r2SCAN+U gives Na14Mn2O9 (P-3, trigonal) a Mn-site V_zz of -0.25 ×10²¹ V/m², a (V_xx − V_yy)/V_zz at the Mn site of 0.00, a magnitude of the Mn quadrupole coupling constant of 1.99 MHz and a maximum manganese nuclear quadrupole resonance (NQR) frequency of 0.596 MHz.
DFT (r2SCAN) gives CeYS2F2 (P4mm) an Y-site V_zz of 2.20 ×10²¹ V/m², a (V_xx − V_yy)/V_zz at the Y site of 0.16, a F-site V_zz of -2.12 ×10²¹ V/m² and a (V_xx − V_yy)/V_zz at the F site of 0.22.
DFT (r2SCAN) gives Y2MgGe2 (P4/mbm, tetragonal) an Y-site V_zz of 2.73 ×10²¹ V/m², a (V_xx − V_yy)/V_zz at the Y site of 0.98, a Mg-site V_zz of -0.42 ×10²¹ V/m², a (V_xx − V_yy)/V_zz at the Mg site of 0.00, a magnitude of the Mg quadrupole coupling constant of 2.00 MHz and a maximum magnesium nuclear quadrupole resonance (NQR) frequency of 0.601 MHz.
DFT (r2SCAN) predicts that LaRh2Al3 (Cmcm) has a La-site V_zz of -13.3 ×10²¹ V/m², a (V_xx − V_yy)/V_zz at the La site of 0.64, a magnitude of the La quadrupole coupling constant of 66.0 MHz, a maximum lanthanum nuclear quadrupole resonance (NQR) frequency of 13.5 MHz, a Rh-site V_zz of -9.79 ×10²¹ V/m² and a (V_xx − V_yy)/V_zz at the Rh site of 0.31.
DFT (r2SCAN) predicts that Ag2MnV2Se6 (C2/m) has an Ag-site V_zz of -17.6 ×10²¹ V/m², a (V_xx − V_yy)/V_zz at the Ag site of 0.06, a Mn-site V_zz of 3.20 ×10²¹ V/m², a (V_xx − V_yy)/V_zz at the Mn site of 0.67, a magnitude of the Mn quadrupole coupling constant of 25.6 MHz and a maximum manganese nuclear quadrupole resonance (NQR) frequency of 7.14 MHz.
r2SCAN+rVV10 gives YIn2Bi (P4/mmm, tetragonal) a Bi-site V_zz of 43.9 ×10²¹ V/m², a (V_xx − V_yy)/V_zz at the Bi site of 0.00, a magnitude of the Bi quadrupole coupling constant of 448 MHz and a maximum bismuth nuclear quadrupole resonance (NQR) frequency of 74.7 MHz.
DFT (r2SCAN) gives V2MoSn (P4/mmm, tetragonal) a V-site V_zz of -3.06 ×10²¹ V/m², a (V_xx − V_yy)/V_zz at the V site of 0.00, a magnitude of the V quadrupole coupling constant of 3.85 MHz, a maximum vanadium nuclear quadrupole resonance (NQR) frequency of 0.825 MHz, a Mo-site V_zz of 10.5 ×10²¹ V/m² and a (V_xx − V_yy)/V_zz at the Mo site of 0.00.
r2SCAN+rVV10 predicts that Cs3LiU2S6 (C2/m) has a Li-site V_zz of 0.04 ×10²¹ V/m².